DFT results

Compound, System, Theory, Remark, Result
surface reaction CH₃C(CH₂)(CH₃)NH₂* + O* ⟶ CH₃C(CH)(CH₃)NH₂* + OH* on the Mo(110) slab, -, harmonic transition-state theory on rev-vdW-DF2, this method missed its lab check on barriers, "base-10 logarithm of the per-site forward rate constant in s⁻¹ at 200 °C and unit coverages -0.1; base-10 logarithm of the per-site forward rate constant in s⁻¹ at 300 °C and unit coverages 2.2; base-10 logarithm of the per-site forward rate constant in s⁻¹ at 400 °C and unit coverages 3.8; log10 of the site-normalized backward rate constant in s⁻¹ at unit coverages, 300 °C 6.1"
the reaction Al(CH3CH(CH2)CH3)(Cp)* → Al(Cp)* + CH3CH(CH2)CH3* on Al-terminated Al3Ta(110), -, harmonic transition-state theory on RPBE//rev-vdW-DF2, an earlier saddle may be higher, "lg(k_fwd/s⁻¹) at 200 °C 8.0; lg(k_fwd/s⁻¹) at 300 °C 8.9; lg(k_fwd/s⁻¹) at 400 °C 9.6; log10 of the site-normalized backward rate constant in s⁻¹ at unit coverages, 300 °C 8.4"
dissociation of adsorbed WO(OH) into WO₂* and H* on Si-terminated t-WSi₂(112) (tetragonal), -, harmonic transition-state theory on optB88-vdW//rev-vdW-DF2, the same calculation in rev-vdW-DF2 missed its lab check on barriers, lg(k_fwd/s⁻¹) at 200 °C 4.5; lg(k_fwd/s⁻¹) at 300 °C 5.9; lg(k_fwd/s⁻¹) at 400 °C 6.8
reaction Ru(tmm)(CO)3* → Ru(tmm)(CO)2* + CO* on Ru(0001) precovered with 7.5 NH per nm², "1.59 nm² cell, tmm: trimethylenemethane", harmonic transition-state theory on rev-vdW-DF2, "this method missed its lab check on clean surfaces' barriers; the barrier may be too high, as the path starts above the reactants' lowest state; an earlier saddle may be higher; may be too fast, as any rise to the separated fragments isn't counted", "lg(k_fwd/s⁻¹) at 200 °C 6.9; lg(k_fwd/s⁻¹) at 300 °C 8.1; lg(k_fwd/s⁻¹) at 400 °C 9.0; log₁₀ of the reaction probability per gas-surface collision at 300 °C, without blocking by the layer 0.0"
the reaction HCOOH* → HCO* + OH* on Rh(111) precovered with 6.0 Cl per nm², 1.01 nm² cell, harmonic transition-state theory on optB88-vdW//rev-vdW-DF2, "the same calculation in rev-vdW-DF2 missed its lab check on clean surfaces' barriers; the barrier may be too high, as the path starts above the reactants' lowest state", "lg(k_fwd/s⁻¹) at 200 °C 1.1; lg(k_fwd/s⁻¹) at 300 °C 3.1; lg(k_fwd/s⁻¹) at 400 °C 4.4; log10 of the site-normalized backward rate constant in s⁻¹ at unit coverages, 300 °C 8.2; log₁₀ of the reaction probability per gas-surface collision at 300 °C, without blocking by the layer -7.3"
reaction Ti(CH3NCH2)(N(CH3)2)3* → Ti(N(CH3)2)3* + CH3NCH2* on Si-terminated C49-TiSi2(021) (axes a < c < b), -, harmonic transition-state theory on RPBE//rev-vdW-DF2, "the saddle has no imaginary mode on a rigid slab; the barrier may be too low, as DFT didn't follow the whole path", "lg(k_fwd/s⁻¹) at 200 °C -1.9; lg(k_fwd/s⁻¹) at 300 °C 0.6; lg(k_fwd/s⁻¹) at 400 °C 2.4; log10 of the site-normalized backward rate constant in s⁻¹ at unit coverages, 300 °C -2.1"
reaction AlH(acac)* → Al(acac)* + H* on Al-terminated RuAl(100), acac: acetylacetonate, harmonic transition-state theory on rev-vdW-DF2, this method missed its lab check on barriers, "lg(k_fwd/s⁻¹) at 200 °C 1.7; lg(k_fwd/s⁻¹) at 300 °C 3.8; lg(k_fwd/s⁻¹) at 400 °C 5.3; log10 of the site-normalized backward rate constant in s⁻¹ at unit coverages, 300 °C 8.5"
the reaction NH* → H* + N* on Al-terminated θ-CuAl2(001), -, harmonic transition-state theory on rev-vdW-DF2, this method missed its lab check on barriers, "lg(k_fwd/s⁻¹) at 200 °C -3.9; lg(k_fwd/s⁻¹) at 300 °C -0.9; lg(k_fwd/s⁻¹) at 400 °C 1.3; log10 of the site-normalized backward rate constant in s⁻¹ at unit coverages, 300 °C 3.0"
the reaction TiCpCl3* + AlH2* → TiCpCl2* + AlH2Cl* on Al-terminated γ-TiAl(110), -, harmonic transition-state theory on optB88-vdW//rev-vdW-DF2, the same calculation in rev-vdW-DF2 missed its lab check on barriers, base-10 logarithm of the per-site forward rate constant in s⁻¹ at 200 °C and unit coverages 9.3; base-10 logarithm of the per-site forward rate constant in s⁻¹ at 300 °C and unit coverages 9.8; base-10 logarithm of the per-site forward rate constant in s⁻¹ at 400 °C and unit coverages 10.2
*H₂O → *OH + *H on the Co/Si-terminated CoSi(100) facet, -, harmonic transition-state theory on optB88-vdW//rev-vdW-DF2, the same calculation in rev-vdW-DF2 missed its lab check on barriers, "lg(k_fwd/s⁻¹) at 200 °C 4.6; lg(k_fwd/s⁻¹) at 300 °C 5.9; lg(k_fwd/s⁻¹) at 400 °C 6.9; log10 of the site-normalized backward rate constant in s⁻¹ at unit coverages, 300 °C 2.0; reactive sticking coefficient at 300 °C (log10) -4.2"
reaction Ta((CH3)3CN)* → Ta* + (CH3)3CN* on N-terminated ε-TaN(10-11), -, harmonic transition-state theory on r²SCAN+rVV10//rev-vdW-DF2, "the same calculation in rev-vdW-DF2 missed its lab check on barriers; no saddle, and the path may rise further", "lg(k_fwd/s⁻¹) at 200 °C 0.8; lg(k_fwd/s⁻¹) at 300 °C 2.9; lg(k_fwd/s⁻¹) at 400 °C 4.4; log10 of the site-normalized backward rate constant in s⁻¹ at unit coverages, 300 °C 5.3"
formation of acac* and O* from CH₃C(O)₂CHC(CH₃)O* on the (0001) surface of Co, acac: acetylacetonate, harmonic transition-state theory on RPBE//rev-vdW-DF2, -, "lg(k_fwd/s⁻¹) at 200 °C 11.9; lg(k_fwd/s⁻¹) at 300 °C 12.1; lg(k_fwd/s⁻¹) at 400 °C 12.2; log10 of the site-normalized backward rate constant in s⁻¹ at unit coverages, 300 °C 5.1"